gaseous Zn(allyl)Cl by PBE0-D3(BJ) → permanent electric dipole moment 2.25 D, E_HOMO -6.99 eV, calculated ΔE_HOMO-LUMO 6.10 eV, ZPE 186.5 kJ mol⁻¹, standard-state entropy at 298 K 356 J/(mol K), harmonic frequency of the mode with the highest IR intensity 926 1/cm
free pair of neutral nitrogen and barium atoms, positive sign corresponds to δ+ on Ba, lowest electronic state obtained by scalar-relativistic r2SCAN → dipole moment at R = 1.1 Å 2.86 D, dipole moment at R = 1.2 Å 2.90 D, dipole moment at R = 1.3 Å 3.33 D, dipole moment at R = 1.4 Å 3.85 D, dipole moment at R = 1.5 Å 4.38 D, dipole moment at R = 1.6 Å 4.95 D
gaseous Sn(iPr)(NMe2)3 by PBE0-D3(BJ) → permanent electric dipole moment 1.28 D, E_HOMO -5.60 eV, calculated ΔE_HOMO-LUMO 5.30 eV, ZPE 886.8 kJ mol⁻¹, standard-state entropy at 298 K 611 J/(mol K), harmonic frequency of the mode with the highest IR intensity 2944 1/cm
an isolated pair of neutral Ne and Se atoms, lowest electronic state found, positive if the Se end is positive by scalar-relativistic r2SCAN → dipole moment at R = 1 Å -4.64 D, dipole moment at R = 1.1 Å -4.41 D, dipole moment at R = 1.2 Å -4.09 D, dipole moment at R = 1.3 Å -3.71 D, dipole moment at R = 1.4 Å -3.32 D, dipole moment at R = 1.5 Å -2.93 D
gaseous ZrH(NMe2)3 by PBE0-D3(BJ) → permanent electric dipole moment 2.25 D, E_HOMO -6.14 eV, calculated ΔE_HOMO-LUMO 5.85 eV, ZPE 655.4 kJ mol⁻¹, standard-state entropy at 298 K 526 J/(mol K), harmonic frequency of the mode with the highest IR intensity 2975 1/cm
free pair of neutral zinc and selenium atoms, positive sign corresponds to δ+ on Se, lowest electronic state obtained by scalar-relativistic r2SCAN → dipole moment at R = 0.25 Å 4.39 D, dipole moment at R = 0.3 Å 0.42 D, dipole moment at R = 0.35 Å 0.46 D, dipole moment at R = 0.4 Å 0.62 D, dipole moment at R = 0.45 Å 2.92 D, dipole moment at R = 0.5 Å 1.81 D
gaseous BCl2NHNH2 by ωB97X-D3(BJ) → net dipole moment 1.54 D
gaseous PtBr, name: platinum monobromide by ωB97M-V without VV10//ωB97X-D3(BJ) → net dipole moment 3.72 D